Si [Fd-3m], ordered alloy with Ge substituting for 1 of 2 Si atoms, neutral SiGe supercell, space group F-43m, uniaxial tension along [111], all other stress components relaxed by DFT-r2SCAN → distance between the Si-Ge neighbours that the load stretches most (at 0% tensile strain) 2.402 Å, distance between the Si-Ge neighbours that the load stretches most (at 1% tensile strain) 2.417 Å, distance between the Si-Ge neighbours that the load stretches most (at 2.5% tensile strain) 2.441 Å, distance between the Si-Ge neighbours that the load stretches most (at 5% tensile strain) 2.487 Å, distance between the Si-Ge neighbours that the load stretches most (at 7.5% tensile strain) 2.537 Å, distance between the Si-Ge neighbours that the load stretches most (at 10% tensile strain) 2.593 Å